First-principles data

Compound  Symmetry  System  Functional  Result
C4O2Se4  P21/c  +1.5% biaxial strain in the (010) plane  rVV10  electron effective mass 1.83 m_e
Pb2SrCaS4 (lead strontium calcium sulfide)  P2/m  -  r2SCAN meta-GGA  formation energy -1.55 eV/atom
Hg2AlBi5 intermetallic  Cm  -  DFT (PBEsol)  density 11.01 g/cm³; mean distance to the nearest neighbour 2.955 Å; lattice constant b 9.252 Å; mean distance from the Al site to its 8 nearest neighbours 3.156 Å
Ti2Ni3Cu3 intermetallic  R32  -  r2SCAN meta-GGA  lattice constant a 6.776 Å; lattice constant c 7.376 Å; density 7.854 g/cm³; mean distance to the nearest neighbour 2.385 Å
Rh5CuGa4 intermetallic  P4/mmm  -  DFT (PBEsol)  density 10.65 g/cm³; mean distance to the nearest neighbour 2.555 Å; lattice constant a 2.997 Å; lattice constant c 14.87 Å; mean distance from the Rh site to its first shell of neighbours 2.681 Å
ordered In0.75Ga0.25Te  Pmmm  uniaxial strain ε = -1.6% along [010]  r2SCAN meta-GGA  lattice constant a 4.377 Å; lattice constant b 6.044 Å; lattice constant c 8.745 Å; density 6.636 g/cm³; mean distance to the nearest neighbour 3.022 Å; shortest distance from Te to its first shell of neighbours 3.022 Å
YP5 (yttrium pentaphosphide)  P2_1/m  -  DFT (PBEsol)  calculated band gap 0.00 eV
Ca4GaTaO8 (calcium gallium tantalum oxide)  Cmmm  -  mBJ  calculated smallest direct gap 4.856 eV